Simulation summary

* ScCo2RhB in P4/mmm: r2SCAN optical dielectric constant (real part, 633 nm) 0.00, imaginary part of the dielectric function at 633 nm 26
* TiNb12Al3 in Pmmm: r2SCAN optical dielectric constant (real part, 633 nm) -5.4, imaginary part of the dielectric function at 633 nm 28
* La2IrTe in R-3m: r²SCAN+rVV10 optical dielectric constant (real part, 633 nm) 15, imaginary part of the dielectric function at 633 nm 7.5
* CaZnSn in Pnma: r2SCAN optical dielectric constant (real part, 633 nm) 14, imaginary part of the dielectric function at 633 nm 26
* YScSb2 in R-3m: r²SCAN+rVV10 optical dielectric constant (real part, 633 nm) 8.1, imaginary part of the dielectric function at 633 nm 14
* Ca2Au4Zn3 in Cmce: r2SCAN optical dielectric constant (real part, 633 nm) -16, imaginary part of the dielectric function at 633 nm 14
* NbMnGe in P-62m: r2SCAN optical dielectric constant (real part, 633 nm) 1.1, imaginary part of the dielectric function at 633 nm 20
* Y3ZrSb4 in Cmmm: r²SCAN+rVV10 optical dielectric constant (real part, 633 nm) 9.6, imaginary part of the dielectric function at 633 nm 13
* Zr3Rh2Cu in Cmmm: r2SCAN optical dielectric constant (real part, 633 nm) -8.6, imaginary part of the dielectric function at 633 nm 13
* BiAlSe2 in C2/c: r²SCAN+rVV10 optical dielectric constant (real part, 633 nm) 11, imaginary part of the dielectric function at 633 nm 8.9
* La2Pt4Al3Si in P-4m2: r2SCAN optical dielectric constant (real part, 633 nm) -4.4, imaginary part of the dielectric function at 633 nm 11
* Ba2PtAuZn in P21/m: r2SCAN optical dielectric constant (real part, 633 nm) -2.2, imaginary part of the dielectric function at 633 nm 11